DFT results

1. Fe-Co-Ni compound Fe3Co2Ni in No. 123, (001) biaxial strain, ε = -1.2%: PET-OMat-S (machine-learned potential) energy relative to the unstrained cell 0.775 meV/atom, mean in-plane stress, positive in tension -0.766 GPa
2. C1 Ge1 Si1 in No. 44, (001) biaxial strain, ε = +2%: PET-OMat-S (machine-learned potential) energy relative to the unstrained cell 6.694 meV/atom, mean in-plane stress, positive in tension 3.726 GPa
3. Bi5 Sb1 Te6 in No. 156, (0001) biaxial strain, ε = +0.75%: GFN1-xTB (tight binding) energy relative to the unstrained cell 0.629 meV/atom, mean in-plane stress, positive in tension 0.438 GPa
4. Br1 Co2 P1 in No. 187, (0001) biaxial strain, ε = -1%: MACE-MPA-0 (machine-learned potential) energy relative to the unstrained cell 1.225 meV/atom, mean in-plane stress, positive in tension -1.281 GPa
5. silicon(IV) oxide (SiO2) in No. 63, (100) biaxial strain, ε = +0.5%: PET-OMAD-S (machine-learned potential) energy relative to the unstrained cell 0.191 meV/atom, mean in-plane stress, positive in tension 0.309 GPa
6. W3MoO12 in P4, +1.5% biaxial strain in the (001) plane: PBE energy relative to the unstrained cell 2.783 meV/atom, mean in-plane stress, positive in tension 3.153 GPa
7. B1 Cs1 Se3 in No. 14, uniaxial strain ε = -3% along [010]: PBEsol energy relative to the unstrained cell 1.651 meV/atom, uniaxial stress, positive in tension -0.614 GPa
8. As1 Ga3 P2 in No. 9, -3% (001) biaxial strain, out-of-plane dimension fixed: PET-OMat-S (machine-learned potential) energy relative to the unstrained cell 23.54 meV/atom, mean in-plane stress, positive in tension -6.112 GPa
9. thorium iridium silicide (ThIr2Si2) in No. 129, (001) biaxial strain, ε = +1.5%: SevenNet-0 (machine-learned potential) energy relative to the unstrained cell 3.925 meV/atom, mean in-plane stress, positive in tension 2.291 GPa
10. PtPdAuIn in Pmm2, -0.5% biaxial strain in the (001) plane: PET-OMat-S (machine-learned potential) energy relative to the unstrained cell 0.499 meV/atom, mean in-plane stress, positive in tension -0.924 GPa
11. 4H-BaMnO3 in P63/mmc, -1.5% biaxial strain in the (11-20) plane: PET-OMat-S (machine-learned potential) (remark: not the ground state) energy relative to the unstrained cell 4.807 meV/atom, mean in-plane stress, positive in tension -3.955 GPa
12. elemental sulfur (S) in No. 152, (11-20) biaxial strain, ε = +0.8%: PBE+D4 energy relative to the unstrained cell 0.682 meV/atom, mean in-plane stress, positive in tension 0.599 GPa
13. ordered Sn0.5Ge0.5O2 in No. 13, (100) biaxial strain, ε = -1.2%: PET-OMAD-S (machine-learned potential) energy relative to the unstrained cell 2.970 meV/atom, mean in-plane stress, positive in tension -3.778 GPa
14. ordered In0.5Ga0.5P0.5Sb0.5 in No. 25, +2% (001) biaxial strain, out-of-plane dimension fixed: CHGNet 0.3.0 (machine-learned potential) (remark: doubtful: it relaxed to a cell whose proportions differ from the given one's by over 8%) energy relative to the unstrained cell 5.020 meV/atom, mean in-plane stress, positive in tension 1.438 GPa
15. Ge3Si3N8 in P-6, +1.5% biaxial strain in the (0001) plane: PBE energy relative to the unstrained cell 7.099 meV/atom, mean in-plane stress, positive in tension 6.608 GPa
16. ordered Ge0.7Si0.3 in No. 160, (0001) biaxial strain, ε = +3%: PBEsol (remark: doubtful) energy relative to the unstrained cell 20.27 meV/atom
17. Nb2WMoS8 in P3m1, +3% biaxial strain in the (0001) plane, other dimensions held: r2SCAN+D3(BJ) energy relative to the unstrained cell 26.77 meV/atom, mean in-plane stress, positive in tension 7.512 GPa
18. scandium hafnium nitride (ScHf4N5) in No. 87, uniaxial strain ε = -3% along [110]: SevenNet-l3i5 (machine-learned potential) energy relative to the unstrained cell 10.86 meV/atom, uniaxial stress, positive in tension -10.06 GPa
19. lithium sodium copper selenide (LiNa2CuSe2) in No. 187, (0001) biaxial strain, ε = +1%: SevenNet-l3i5 (machine-learned potential) energy relative to the unstrained cell 1.409 meV/atom, mean in-plane stress, positive in tension 1.083 GPa
20. zirconium ruthenium carbide (ZrRu3C) in No. 221, shear strain of +4.5% between the [001] and [110] directions: PET-OMAD-S (machine-learned potential) energy relative to the unstrained cell 12.58 meV/atom, shear stress 6.725 GPa
21. TaNbC2 in P-6, -1.5% biaxial strain in the (0001) plane: SevenNet-0 (machine-learned potential) energy relative to the unstrained cell 7.147 meV/atom, mean in-plane stress, positive in tension -6.211 GPa
22. ordered HgS0.5Se0.5 in No. 156, (0001) biaxial strain, ε = -1.2%: PBE+D3(BJ) energy relative to the unstrained cell 2.101 meV/atom, mean in-plane stress, positive in tension -0.969 GPa
23. skutterudite LaRu4P12, -1.5% (001) biaxial strain, out-of-plane dimension fixed: PET-MAD-S 1.6 (machine-learned potential) energy relative to the unstrained cell 7.292 meV/atom, mean in-plane stress, positive in tension -5.195 GPa
24. yttrium gallium oxide (YGa3O6) in No. 146, (0001) biaxial strain, ε = -2%: MACE-MPA-0 (machine-learned potential) energy relative to the unstrained cell 10.34 meV/atom, mean in-plane stress, positive in tension -7.651 GPa
25. wurtzite cadmium(II) telluride, (0001) biaxial strain, ε = +1.6%: r2SCAN+rVV10 energy relative to the unstrained cell 3.563 meV/atom, mean in-plane stress, positive in tension 1.123 GPa
26. ordered Cd0.2Zn0.8S in No. 119, (110) biaxial strain, ε = +3%: Stillinger-Weber (force field) energy relative to the unstrained cell 10.19 meV/atom, mean in-plane stress, positive in tension 2.678 GPa
27. germanium(II) sulfide (GeS), 2D sheet, biaxial in-plane strain ε = -1.5%: MACE-MPA-0 (machine-learned potential) energy relative to the unstrained cell 3.022 meV/atom, mean in-plane stress, positive in tension -0.849 N/m
28. ordered Mg0.25Hg0.25Zn0.5S in No. 156, (0001) biaxial strain, ε = -1.2%: PET-OMat-S (machine-learned potential) energy relative to the unstrained cell 2.089 meV/atom, mean in-plane stress, positive in tension -1.258 GPa
29. ordered AlP0.5As0.5 in No. 160, +3% (0001) biaxial strain, out-of-plane dimension fixed: GFN1-xTB (tight binding) energy relative to the unstrained cell 18.45 meV/atom, mean in-plane stress, positive in tension 4.260 GPa
30. K2NiF4-type SRO214, +2% axial strain along [100] at fixed cross-section: PET-OMat-S (machine-learned potential) energy relative to the unstrained cell 3.333 meV/atom, uniaxial stress, positive in tension 3.816 GPa
31. iron cobalt oxide (FeCoO2) in No. 10, -2.25% (100) biaxial strain, out-of-plane dimension fixed: PBEsol (remark: doubtful) energy relative to the unstrained cell 14.34 meV/atom
32. ordered Sn0.25Ge0.375Si0.375 in No. 8, +2% axial strain along [100] at fixed cross-section: GFN1-xTB (tight binding) energy relative to the unstrained cell 3.907 meV/atom, uniaxial stress, positive in tension 2.422 GPa